MACE-MPA-0 (machine-learned potential) gives CaZnCu4O6 (Pmm2) a K0 of 75 GPa. GFN1-xTB (tight binding) gives Al6P4SbAs (Cm, no. 8) a K0 of 70 GPa. PBE gives In2Al2SbPAs2 (Pm, no. 6) a K0 of 55 GPa. MACE-MPA-0 (machine-learned potential) gives SnSi2GeO8 (P-1, no. 2) a K0 of 233 GPa. PET-OMat-S (machine-learned potential) predicts that Pb4SnSe5 (I4/mmm, no. 139) has a K0 of 43 GPa. MACE-MPA-0+D3(BJ) (machine-learned potential) predicts that Sb2STe2 (R3m) has a K0 of 47 GPa. MACE-MPA-0 (machine-learned potential) predicts that Ti3W3Ir2 (Pmm2, no. 25) has a K0 of 280 GPa. PBEsol gives K3Na (Fm-3m, no. 225) a K0 of 4 GPa.